Task: estimate the r²SCAN+rVV10 result for IrSiS3 in No. 148.
Answer: formation energy from the elements -0.51 eV/atom

Q: What does DFT (r2SCAN) give for Li3NdBi2 in No. 164?
A: The formation energy from the elements is -0.85 eV/atom.

Q: What does DFT (r2SCAN) give for Co3TeSe2 in No. 59?
A: The formation energy from the elements is -0.15 eV/atom.

Task: estimate the DFT (r2SCAN) result for LaGdAu in I4mm.
Answer: formation energy from the elements -0.58 eV/atom

Q: What does DFT (r2SCAN) give for BAsO3 in No. 146?
A: The formation energy from the elements is -1.83 eV/atom.

Task: estimate the hybrid DFT (HSE06) result for Cs2TlGaF6 in No. 225.
Answer: formation energy from the elements -2.70 eV/atom

Task: estimate the DFT (r2SCAN) result for YFe2Ge3 in No. 65.
Answer: formation energy from the elements -0.12 eV/atom

Q: What does r²SCAN+rVV10 give for Cs4SrBi2 in No. 132?
A: The formation energy from the elements is -0.69 eV/atom.

Task: estimate the HSE06+D3 result for Ba3Lu2O5Cl2 in No. 139.
Answer: formation energy from the elements -3.29 eV/atom

Q: What does DFT (r2SCAN) give for MgScS2 in No. 141 (without spin polarization)?
A: The formation energy from the elements is -1.81 eV/atom.

Task: estimate the DFT (r2SCAN) result for ErS2 in No. 189.
Answer: formation energy from the elements -1.68 eV/atom

Q: What does DFT-PBE give for LaScAl2O6 in No. 15?
A: The formation energy from the elements is -3.28 eV/atom.

Task: estimate the r²SCAN+U result for manganese tungstate in No. 216.
Answer: formation energy from the elements -2.13 eV/atom
When MnWO4 (monoclinic, P2/c) is measured, the formation enthalpy is -1305 kJ/mol (298 K).

Q: What does r²SCANh give for Ba2(SO3)(SO4) in No. 11?
A: The formation energy from the elements is -2.42 eV/atom.

Q: What does DFT (r2SCAN) give for Ni2ZnAl in No. 225?
A: The formation energy from the elements is -0.46 eV/atom.

Task: estimate the DFT (r2SCAN) result for LiNiBeSi in No. 139.
Answer: formation energy from the elements -0.21 eV/atom

Task: estimate the r²SCAN+rVV10 result for Cs3Li3As2 in R-3m.
Answer: formation energy from the elements -0.64 eV/atom

Task: estimate the DFT (r2SCAN) result for sodium tetrafluoroberyllate in No. 70.
Answer: formation energy from the elements -3.25 eV/atom

Task: estimate the DFT (r2SCAN) result for DyScGe in No. 139.
Answer: formation energy from the elements -0.85 eV/atom

Task: estimate the r²SCAN+rVV10 result for LaScOSe2 in No. 11.
Answer: formation energy from the elements -2.81 eV/atom

Task: estimate the DFT (r2SCAN) result for MnCuGe in No. 216.
Answer: formation energy from the elements 0.00 eV/atom

Q: What does DFT (r2SCAN) give for Mn3FeCo8Si4 in Pm-3m?
A: The formation energy from the elements is -0.48 eV/atom.

Task: estimate the DFT (r2SCAN) result for Ca2MgC6 in No. 64.
Answer: formation energy from the elements 0.02 eV/atom

Task: estimate the DFT-PBE result for LiScIr2 in No. 225.
Answer: formation energy from the elements -0.46 eV/atom